We ran DFT (LDA) on Al₀.₇₅Sc₀.₂₅N (wurtzite), Gd content 16.7% of cation sites (no applied stress, one SQS realization with cell contents Al₂₈Sc₁₂Gd₈N₄₈) and found that its longitudinal bulk acoustic wave velocity along the c axis, open circuit is 7.22 km s⁻¹.
We ran DFT-HSE06 on wurtzite Al0.83Sc0.17N with Y on 2.08% of the cation sites (stress-free, one quasi-random Al39Sc8YN48 cell) and found that its longitudinal bulk acoustic wave velocity along the c axis, open circuit is 9.67 km s⁻¹.
When Zn and Zr co-doped wurtzite AlN (16.7% and 16.7% of cation sites, respectively) (no applied stress, one SQS realization with cell contents Al₃₂Zn₈Zr₈N₄₈) is calculated with r2SCAN+rVV10, the longitudinal bulk acoustic wave velocity along the c axis, open circuit is 8.42 km s⁻¹.
When Ca and Hf co-doped wurtzite GaN (4.17% and 4.17% of cation sites, respectively) (no applied stress, one SQS realization with cell contents Ga₄₄Ca₂Hf₂N₄₈) is calculated with r2SCAN+rVV10 (remark: not checked against measurements), the longitudinal bulk acoustic wave velocity along the c axis, open circuit is 7.55 km s⁻¹.
We ran DFT-r2SCAN on ZnO (wurtzite), Mg content 66.7% of cation sites ((0001) thin film under +2% biaxial strain, one quasirandom Mg₃₂Zn₁₆O₄₈ supercell) (remark: not checked against measurements) and found that its longitudinal bulk acoustic wave velocity along the c axis, open circuit is 6.73 km s⁻¹.
When Zn and Hf co-doped wurtzite Al₀.₇₅Sc₀.₂₅N (4.17% and 4.17% of cation sites, respectively) (no applied stress, one SQS realization with cell contents Al₃₂Sc₁₂Hf₂Zn₂N₄₈) is calculated with DFT-HSE06, the longitudinal bulk acoustic wave velocity along the c axis, open circuit is 8.49 km s⁻¹.
We ran DFT (LDA) on Na and Ga co-doped wurtzite ZnO (4.17% and 4.17% of cation sites, respectively) (no applied stress, one SQS realization with cell contents Zn₄₄Na₂Ga₂O₄₈) (remark: not checked against measurements) and found that its longitudinal bulk acoustic wave velocity along the c axis, open circuit is 6.49 km s⁻¹.
When wurtzite GaN with Sc on 8.33% of the cation sites ((0001) film at +3% biaxial strain, one quasi-random Ga44Sc4N48 cell) is calculated with r2SCAN+rVV10 (remark: not checked against measurements), the longitudinal bulk acoustic wave velocity along the c axis, open circuit is 7.46 km s⁻¹.
We ran DFT-PBEsol on Be and Ti co-doped wurtzite GaN (12.5% and 12.5% of cation sites, respectively) (no applied stress, one SQS realization with cell contents Ga₃₆Be₆Ti₆N₄₈) (remark: not checked against measurements) and found that its longitudinal bulk acoustic wave velocity along the c axis, open circuit is 7.65 km s⁻¹.
When Sr and Sn co-doped wurtzite GaN (25% and 25% of cation sites, respectively) (no applied stress, one SQS realization with cell contents Ga₂₄Sr₁₂Sn₁₂N₄₈) is calculated with DFT-HSE06 (remark: not checked against measurements), the longitudinal bulk acoustic wave velocity along the c axis, open circuit is 5.98 km s⁻¹.
When AlN (wurtzite), In content 8.33% of cation sites ((0001) thin film under +2% biaxial strain, one quasirandom Al₄₄In₄N₄₈ supercell) is calculated with DFT-PBEsol (remark: not checked against measurements), the longitudinal bulk acoustic wave velocity along the c axis, open circuit is 9.56 km s⁻¹.
When Ga and Lu co-doped wurtzite AlN (16.7% and 16.7% of cation sites, respectively) (no applied stress, one SQS realization with cell contents Al₃₂Ga₈Lu₈N₄₈) is calculated with DFT-HSE06, the longitudinal bulk acoustic wave velocity along the c axis, open circuit is 7.82 km s⁻¹.